According to DD-r2SCAN, the Al_{Ga}–Fe_{Ga} complex in wurtzite gallium nitride (net spin 5 μB at charge 0 and 4 μB at charge -1) (remark: such barriers missed their lab check, and real ones can be far lower) has a ΔEb for electron capture, q = 0 (classical, from potential energy curves along the configuration coordinate) of 0.00 eV and a Marcus barrier height for electron trapping at the defect with charge 0 of 0.00 eV. At the HISS level, the C_{O}–V_{O} complex in β-gallium oxide (on the O site with 3 Ga neighbours at a mean 1.91 Å and the O site with 4 Ga neighbours at a mean 2.01 Å, net spin 1 μB at charge +1 and 0 μB at charge 0, in a metastable form at charge 0) (remark: one charge is never the lowest (negative U); such barriers missed their lab check, and real ones can be far lower) shows a ΔEb for electron capture, q = +1 (classical, from potential energy curves along the configuration coordinate) of 0.05 eV and a Marcus barrier height for electron trapping at the defect with charge +1 of 0.06 eV. According to r2SCAN, the Be_{Al}–H_{i} complex in 2H-aluminum nitride (net spin 1 μB at charge -1 and 0 μB at charge -2) (remark: one charge is never the lowest (negative U); the pair isn't bound at some charges; such barriers missed their lab check, and real ones can be far lower) has a ΔEb for electron capture, q = -1 (classical, from potential energy curves along the configuration coordinate) of 0.14 eV, a Marcus barrier height for electron trapping at the defect with charge -1 of 0.27 eV and a Marcus barrier for hole capture in charge state -2 of 0.24 eV. At the r2SCAN level, the H_{i} defect in 2H-molybdenum disulfide (net spin 0 μB at charge +1 and 1 μB at charge 0) (remark: one vibration describes it poorly; from an extrapolated curve; such barriers missed their lab check, and real ones can be far lower) shows a ΔEb for electron capture, q = +1 (classical, from potential energy curves along the configuration coordinate) of 0.03 eV, a Marcus barrier height for electron trapping at the defect with charge +1 of 0.02 eV and a Marcus barrier for hole capture in charge state 0 of 0.01 eV. According to HSE06, the C_{Si}–Pt_{Si} complex in c-silicon (net spin 0 μB at charge 0 and 1 μB at charge -1) (remark: from an extrapolated curve; such barriers missed their lab check, and real ones can be far lower) has a ΔEb for electron capture, q = 0 (classical, from potential energy curves along the configuration coordinate) of 0.02 eV. At the r2SCAN level, N on O's site in HfO2 (space group Pca21) (on the O site with 3 Hf neighbours at a mean 2.10 Å, net spin 1 μB at charge 0 and 0 μB at charge -1, in a metastable form at charge -1) (remark: such barriers missed their lab check, and real ones can be far lower) shows a ΔEb for electron capture, q = 0 (classical, from potential energy curves along the configuration coordinate) of 1.15 eV, a Marcus barrier height for electron trapping at the defect with charge 0 of 1.11 eV and a Marcus barrier for hole capture in charge state -1 of 0.05 eV. According to r2SCAN, the Co_{Ti} defect in anatase (titanium dioxide) (net spin 3 μB at charge 0 and 4 μB at charge -1, in a metastable form at charge 0) (remark: the same atoms are lower as another defect; a lower electronic state was found; the carrier changes its orbital on the way; such barriers missed their lab check, and real ones can be far lower) has a ΔEb for electron capture, q = 0 (classical, from potential energy curves along the configuration coordinate) of 0.15 eV and a Marcus barrier height for electron trapping at the defect with charge 0 of 0.13 eV. At the HSE06 level, the Pt_{i} defect in α-alumina (net spin 0 μB at charge 0 and 1 μB at charge -1, in a metastable form at charge 0) (remark: one charge is never the lowest (negative U); one vibration describes it poorly; from an extrapolated curve; such barriers missed their lab check, and real ones can be far lower) shows a ΔEb for electron capture, q = 0 (classical, from potential energy curves along the configuration coordinate) of 0.06 eV and a Marcus barrier height for electron trapping at the defect with charge 0 of 0.00 eV.